DFT results

With rev-vdW-DF2, we obtain for the band of the free N-H stretch of hydrogen-bonded NH2 bonded to Hf and Si (one mode per cell) at the reacting site after the step N-H* + HfBr4 → N-HfBr3* + HBr on β-Si₃N₄(0001) covered with NH₂ (6.0 nm⁻²) and NH (6.0 nm⁻²) (A_cell = 1.5 nm²) (remark: the product may have lower forms) a mean length of the stretching bonds of 1.031 Å.

With rev-vdW-DF2, we obtain for the band of the C-C stretch of CH bonded to two C and Hf (the higher in wavenumber of 2 such; 2 modes per cell) at the reacting site before the step O-Hf(C5H5)(NMe2)(OH)* + H2O → O-Hf(C5H5)(OH)2* + HNMe2 (earlier: HfCp(NMe2)3 binds at O-H and loses NMe2 as HNMe2, then H2O replaces the grafted group's NMe2 with OH, releasing HNMe2) on α-cristobalite SiO₂(101) surface with 4.9 single silanol groups per nm² (A_cell = 1.6 nm²) a mean length of the stretching bonds of 1.422 Å.

With r2SCAN+rVV10, we obtain for the band of the antisymmetric Hf-O stretch of OH bonded to two Hf (mixed with the antisymmetric Hf-N stretch of NH bonded to three Hf; one mode per cell) at the reacting site after the step N-H* + HfCl4 → N-HfCl3* + HCl on aminated monoclinic HfO2(001), with 3.8 bridging NH2 and 3.8 bridging OH per nm² (1.1 nm² cell) (remark: the product may have lower forms) a mean length of the stretching bonds of 2.072 Å and a Cartesian force constant between the bond's two atoms (along the bond) of 8.3 eV/Å².

With DFT (PBEsol), we obtain for the band of the Si-O stretch of O bonded to Ga and Si (one mode per cell) at the reacting site before the step O-H* + O-SiH2(NEt2)* → (O)2SiH2* + HNEt2 (earlier: SiH2(NEt2)2 binds at O-H and loses NEt2 as HNEt2) on amorphous InGaZnO4 with 6.9 OH per nm² (1.2 nm² cell) (remark: one small patch, and a learned potential made the glass) a mean length of the stretching bonds of 1.633 Å.

With DFT (PBEsol), we obtain for the band of the Mo-O stretch of O bonded to Mo and Ti (the higher in wavenumber of 2 such; one mode per cell) at the reacting site after the step MoO2Cl2 → MoO2Cl* + Cl* on bare TiN(100) (1.2 nm² cell) (remark: the product may have lower forms) a mean length of the stretching bonds of 1.789 Å.

With r2SCAN+rVV10, we obtain for the band of the N-C stretch of CH2 bonded to C and N (mixed with the C-C stretch of CH3 bonded to C; the lower in wavenumber of 2 such; one mode per cell) at the reacting site after the step Si-H* + Hf(NEtMe)4 → Si-Hf(NEtMe)3* + HNEtMe on hydrogen-terminated silicon (100)-(2×1) with one hydrogen atom at each end of every dimer (A_cell = 1.2 nm²) (remark: the product may have lower forms) a mean length of the stretching bonds of 1.456 Å, a Cartesian force constant between the bond's two atoms (along the bond) of 18.4 eV/Å² and a share of the named motion in the band of 37 %.

Calculations on the band of the Hf-Cl stretch of Cl bonded to Hf (2 modes per cell) at the reacting site after the step HfCl4 → HfCl3* + Cl* on bare Ir(111) surface (A_cell = 1.0 nm²) with DFT (PBEsol) (remark: the product may have lower forms) yield a mean length of the stretching bonds of 2.324 Å.

Calculations on the band of the C-H stretch of CH3 bonded to two Ru (the lower in wavenumber of 2 such; one mode per cell) at the reacting site after the step AlMe3 → AlMe2* + Me* on bare Ru(0001) (1.0 nm² cell) with r2SCAN+rVV10 (remark: the product may have lower forms) yield a mean length of the stretching bonds of 1.163 Å and a Cartesian force constant between the bond's two atoms (along the bond) of 16.0 eV/Å².

Calculations on the band of the Si-O stretch of O bonded to two Al and Si (mixed with the bend of OH bonded to two Al; skeletal bend at Si bonded to three C and O; one mode per cell) at the reacting site before the step O-SiMe3* + AlMe3 → O-AlMe2* + SiMe4 (earlier: SiMe3(NMe2) binds at O-H and loses NMe2 as HNMe2) on hydroxyl-covered (0001) face of alpha-Al₂O₃ with 15.3 bridged OH groups/nm² (A_cell = 1.4 nm²) with r2SCAN+rVV10 yield a mean length of the stretching bonds of 1.650 Å, a Cartesian force constant between the bond's two atoms (along the bond) of 22.7 eV/Å² and a share of the named motion in the band of 35 %.

Calculations on the band of the Si-O stretch of O bonded to Si and two Y (one mode per cell) at the reacting site after the step O-H* + SiMe3(NMe2) → O-SiMe3* + HNMe2 on hydroxylated bixbyite Y2O3(111), with 3.1 bridging OH per nm² (1.9 nm² cell) with DFT (PBEsol) (remark: the product may have lower forms) yield a mean length of the stretching bonds of 1.639 Å.

With r2SCAN+rVV10, we obtain for the band of the W-C stretch of CH bonded to two C and W (mixed with the skeletal bend at CH bonded to two C and W; skeletal bend at C bonded to two C, N and two W; the higher in wavenumber of 2 such; one mode per cell) at the reacting site after the step aniline → NHPh* + H* (aniline dissociates at a bond to H) on bare W(110) (1.1 nm² cell) (remark: the product may have lower forms) a mean length of the stretching bonds of 2.179 Å, a Cartesian force constant between the bond's two atoms (along the bond) of 8.2 eV/Å² and a share of the named motion in the band of 44 %.

With DFT (PBEsol), we obtain for the band of the C-H stretch of CH2 bonded to three Mo (the lower in wavenumber of 2 such; one mode per cell) at the reacting site after the step Me* → CH2* + H* (earlier: Me is adsorbed alone) on bare Mo(110) (1.1 nm² cell) (remark: the product may have lower forms) a mean length of the stretching bonds of 1.171 Å.